Computed values

Y3FeO6 in Cmc21 was studied in r²SCAN+U, where its enthalpy of formation equals -3.4 eV atom⁻¹. Within r2SCAN, Mn3MoN4 in P-43m, no. 215 is found to have an enthalpy of formation of -0.6 eV atom⁻¹. LaCu2Au4 in Pna2_1, no. 33 (NM calculation) was studied in r2SCAN, where its enthalpy of formation equals -0.5 eV atom⁻¹. Within r²SCAN+rVV10, CrZn3P4 in P2_1/c, no. 14 is found to have an enthalpy of formation of -0.3 eV atom⁻¹. Within r²SCAN+rVV10, PmTaBr8 in P-1, no. 2 is found to have an enthalpy of formation of -1.4 eV atom⁻¹. Within r2SCAN, SrCuC in P-1, no. 2 is found to have an enthalpy of formation of -0.1 eV atom⁻¹. Within r2SCAN, BiGaO2(CO3) in Pnma, no. 62 is found to have an enthalpy of formation of -1.6 eV atom⁻¹. CsBiTe2 in R-3m, no. 166 was studied in r²SCAN+rVV10, where its enthalpy of formation equals -0.7 eV atom⁻¹. Mg2TaO4 in Imm2, no. 44 was studied in r2SCAN, where its enthalpy of formation equals -2.9 eV atom⁻¹. Within r²SCAN+rVV10, ZnCr2ZrSe6 in Pmc2_1, no. 26 is found to have an enthalpy of formation of -1.1 eV atom⁻¹. Ti2W3C3 in R-3m, no. 166 was studied in r2SCAN, where its enthalpy of formation equals -0.4 eV atom⁻¹. Within r²SCAN+rVV10, FeIn2Se3S in P2_1/c, no. 14 is found to have an enthalpy of formation of -0.6 eV atom⁻¹.